First-principles data

## gas-phase reaction Co(MeCp)(C2H4)2 + NH3 → Co(NH2)(C2H4)2 + MeCpH
r²SCAN-D4//PBE0-D3(BJ) results
remark: not checked against measurements; the products need a change of spin; the barrier from the reactants' complex may be much higher
one-step barrier height in enthalpy at 298 K with respect to the free reactants: 202.5 kJ/mol

## amorphous Al2O3 with 7.2 OH per nm², inhibitor layer of benzenethiol (bound by PhSH + OH* → C6H5S* + H2O), 1.11 nm² cell
optB88-vdW//r²SCAN+rVV10 results
remark: r2SCAN+rVV10 missed its lab check on layers' densities and losses; one patch of a glass that a learned potential made; the slab has a lower form
ΔE_rxn per added molecule, 0 → 0.9 nm⁻²: -0.30 eV
ΔE_rxn per added molecule, 0.9 → 1.8 nm⁻²: -0.16 eV

## Si₀.₅Ge₀.₅(100) with Si–OH and Ge–H on every dimer, alternating sides along the dimer row, surface Si atom (bonded to O and 2 Ge, and to O of the adsorbate; 1.2 Å below the adsorbate-free surface's top heavy atom) beside reacted O3 (split into 3 × O (on Si)), at a coverage of 0.82/nm²
r²SCAN ΔSCF on r²SCAN+rVV10 geometries results
remark: one random arrangement of the alloy; other products may be lower
Si 2p3/2 BE (vs. E_vac of the adsorbate-free surface, one-point calibration to experiment): 105.34 eV
XPS chemical shift of Si 2p3/2 from the substrate component: 1.70 eV
Si 2p3/2 XPS shift due to initial-state effects, measured from the substrate's own peak: 0.92 eV
screening component of the substrate-referenced silicon 2p3/2 binding-energy shift: 0.78 eV

## diamond cubic Si (Fd-3m), interstitial Y, charge 0, spin 3/2, about Td symmetry, nucleus: Y with 10 Si at 2.56 to 2.84 Å, part of the defect and with the most spin
HSE06 hybrid DFT results
remark: hardly checked against measurements for such a metal; the ground state is unsure; probably depends on the cell's size; the orbital term is left out, and may be large; the isotropic part lacks core polarization
isotropic hyperfine constant a of yttrium-89: 0.62 MHz
anisotropic ⁸⁹Y hyperfine parameter b (A∥ = a + 2b): 0.00 MHz